Computed values

Ag2AlGaO4 (C2/m) by DFT (PBEsol) => average distance from the Al site to its 6 nearest neighbors 1.939 Å